DFT results

| Compound | Space group | Theory | G-modulus [GPa] | Tensile modulus [GPa] | experiment |
|---|---|---|---|---|---|
| Ge3Ir2Te3 | R-3 | r²SCAN | 70 | 172 | - |
| Pb2WO5 | C2/m | r²SCAN | 16 | 42 | - |
| dihafnium sulfide (Hf2S) | Pnnm | r²SCAN | 79 | 201 | - |
| YAg4Zn2 | I4/mmm | r²SCAN | 22 | 61 | - |
| MgO4Ti2 | I4_1/a | r2SCAN+U | 66 | 174 | - |
| MgNiGe2O6 | R3 | r2SCAN+U | 107 | 273 | - |
| NiPtSi2 | Pmc2_1 | r²SCAN | 93 | 239 | - |
| C49-titanium disilicide | - | r²SCAN | 116 | 270 | TiSi2 (C49, Cmcm): Young's modulus 142 GPa (film, wafer curvature); TiSi2 (Fddd): shear modulus 115 GPa |
| CsF6LaPb | Imm2 | r²SCAN | 11 | 31 | - |
| PdGeSe | P213 | r2SCAN+rVV10 | 58 | 149 | - |
| AsSeZr2 | R3m | r²SCAN | 53 | 139 | - |
| bismuth tellurium iodide (BiTeI) | P3m1 | r2SCAN+D4 | 11 | 27 | - |
| Cu2MgGeTe4 | I-42m | r²SCAN | 22 | 57 | - |
| Mn3Ni34O40 | I4/mmm | r2SCAN+U | 100 | 256 | - |
| YZrGa3 | Cmcm | r²SCAN | 69 | 166 | - |
| As4GeHg2Si | I-4 | GGA-PBEsol | 31 | 79 | - |
| MoNiTi3 | Cmcm | r²SCAN | 72 | 187 | - |
| Dy4GaS2 | Cmcm | r²SCAN | 41 | 104 | - |
| Pt3Sc5 | P6_3/mcm | r2SCAN+rVV10 | 22 | 63 | - |
| Mn2O8V3 | C2/m | r2SCAN+rVV10 | 55 | 148 | - |
| Al2Ca2Cu | Immm | r²SCAN | 34 | 83 | - |
| CoOs | Pmma | r²SCAN | 155 | 397 | - |
| FeGd3O6 | Cmc2_1 | r²SCAN | 60 | 158 | - |
| Cl4N3Sb | P2_1/c | r2SCAN+rVV10 | 4 | 12 | - |
| MgCuAs | P4/nmm | r²SCAN | 39 | 101 | - |
| GdMgSn | I4/mmm | r²SCAN | 40 | 98 | - |
| MoPd7 | I4/mmm | r²SCAN | 77 | 204 | - |
| Ti5Ni3 | P4/mmm | r²SCAN | 57 | 152 | - |
| AlSc3Si2 | Immm | r²SCAN | 68 | 166 | - |
| rhombohedral elemental bismuth | - | r2SCAN+rVV10 | 16 | 42 | shear modulus 11.8 GPa (291 K), Young's modulus 32 GPa (in tension) |
| Bi4La2O9 | C2 | r2SCAN+rVV10 | 32 | 85 | - |
| LaNi4P3 | P4/mmm | GGA-PBEsol | 42 | 113 | - |